Simulation summary

Zr4RuBi2 in No. 140 by r²SCAN -> mean Bader atomic volume of zirconium 17.4 Å^3, mean Bader atomic volume of ruthenium 23.5 Å^3, mean Bader atomic volume of bismuth 38.2 Å^3
Y3Cu3Al8 in Immm by r²SCAN -> mean Bader atomic volume of yttrium 16.2 Å^3, mean Bader atomic volume of copper 21.2 Å^3, mean Bader atomic volume of aluminum 17.6 Å^3
Mg5In2Sn in No. 139 by r²SCAN -> mean Bader atomic volume of magnesium 9.6 Å^3, mean Bader atomic volume of indium 37.1 Å^3, mean Bader atomic volume of tin 57.8 Å^3
tau-Ni21B6Sb2 by r²SCAN -> mean Bader atomic volume of nickel 10.1 Å^3, mean Bader atomic volume of boron 7.2 Å^3, mean Bader atomic volume of antimony 16.5 Å^3
Au3GaSb in No. 11 by r²SCAN -> mean Bader atomic volume of gold 24.8 Å^3, mean Bader atomic volume of gallium 16.3 Å^3, mean Bader atomic volume of antimony 25.2 Å^3
NiAu4Zn5 in No. 123 by r²SCAN -> mean Bader atomic volume of nickel 12.6 Å^3, mean Bader atomic volume of gold 19.7 Å^3, mean Bader atomic volume of zinc 11.3 Å^3
Ag5BiTe4 in No. 59 by r²SCAN+rVV10 -> mean Bader atomic volume of silver 20.5 Å^3, mean Bader atomic volume of bismuth 26.3 Å^3, mean Bader atomic volume of tellurium 32.5 Å^3
CaHfRh2 in No. 123 by r²SCAN -> mean Bader atomic volume of calcium 13.1 Å^3, mean Bader atomic volume of hafnium 12.9 Å^3, mean Bader atomic volume of rhodium 24.1 Å^3
SrAgZn11 in C2/m by r²SCAN -> mean Bader atomic volume of strontium 18.1 Å^3, mean Bader atomic volume of silver 19.1 Å^3, mean Bader atomic volume of zinc 15.8 Å^3
Ca3Al2P4 in No. 58 by r²SCAN -> mean Bader atomic volume of calcium 14.0 Å^3, mean Bader atomic volume of aluminum 6.5 Å^3, mean Bader atomic volume of phosphorus 36.4 Å^3
Ni2P5O15 in No. 13 by r²SCAN+U -> mean Bader atomic volume of nickel 8.6 Å^3, mean Bader atomic volume of phosphorus 2.8 Å^3, mean Bader atomic volume of oxygen 15.4 Å^3
CaLaMn2O6 in Pmn21 by r²SCAN+U -> mean Bader atomic volume of calcium 11.5 Å^3, mean Bader atomic volume of lanthanum 16.8 Å^3, mean Bader atomic volume of manganese 6.9 Å^3, mean Bader atomic volume of oxygen 11.7 Å^3
Ca6In5Al in No. 65 by r²SCAN -> mean Bader atomic volume of calcium 15.5 Å^3, mean Bader atomic volume of indium 40.5 Å^3, mean Bader atomic volume of aluminum 38.1 Å^3
LiPuBr6 in No. 12 by r²SCAN+rVV10 -> mean Bader atomic volume of lithium 3.9 Å^3, mean Bader atomic volume of plutonium 18.0 Å^3, mean Bader atomic volume of bromine 36.9 Å^3
ZrGeTe3 in No. 62 by r²SCAN+rVV10 -> mean Bader atomic volume of zirconium 15.0 Å^3, mean Bader atomic volume of germanium 24.9 Å^3, mean Bader atomic volume of tellurium 39.7 Å^3
Mg2NiPt in No. 225 by r²SCAN -> mean Bader atomic volume of magnesium 5.2 Å^3, mean Bader atomic volume of nickel 18.3 Å^3, mean Bader atomic volume of platinum 30.1 Å^3
Ag5Au6Al in No. 65 by r²SCAN -> mean Bader atomic volume of silver 15.8 Å^3, mean Bader atomic volume of gold 19.7 Å^3, mean Bader atomic volume of aluminum 8.4 Å^3
Ba7Ge(BO3)6 in No. 148 by r²SCAN -> mean Bader atomic volume of barium 24.0 Å^3, mean Bader atomic volume of germanium 6.3 Å^3, mean Bader atomic volume of boron 1.6 Å^3, mean Bader atomic volume of oxygen 15.6 Å^3
Y2CoZn2 in C2/m by r²SCAN -> mean Bader atomic volume of yttrium 17.4 Å^3, mean Bader atomic volume of cobalt 20.3 Å^3, mean Bader atomic volume of zinc 23.1 Å^3
Sr2Pt4Ga3P in No. 115 by r²SCAN -> mean Bader atomic volume of strontium 17.5 Å^3, mean Bader atomic volume of platinum 24.4 Å^3, mean Bader atomic volume of gallium 14.4 Å^3, mean Bader atomic volume of phosphorus 17.4 Å^3
HfPdCuAl in No. 187 by r²SCAN -> mean Bader atomic volume of hafnium 14.1 Å^3, mean Bader atomic volume of palladium 23.3 Å^3, mean Bader atomic volume of copper 17.4 Å^3, mean Bader atomic volume of aluminum 9.1 Å^3
ErCoGe in Pnma by r²SCAN -> mean Bader atomic volume of erbium 15.4 Å^3, mean Bader atomic volume of cobalt 15.5 Å^3, mean Bader atomic volume of germanium 20.7 Å^3
Ca2Cu4GaSi3 in No. 115 by r²SCAN -> mean Bader atomic volume of calcium 13.0 Å^3, mean Bader atomic volume of copper 15.8 Å^3, mean Bader atomic volume of gallium 16.5 Å^3, mean Bader atomic volume of silicon 18.9 Å^3
KScO2 in No. 166 by r²SCAN -> mean Bader atomic volume of potassium 16.8 Å^3, mean Bader atomic volume of scandium 8.6 Å^3, mean Bader atomic volume of oxygen 14.6 Å^3